Calculated properties

LaCu6 [P21/c]
functional: r2SCAN meta-GGA
first-neighbor distance r(Cu–Cu): 2.41 Å
shortest La–Cu bond length: 2.87 Å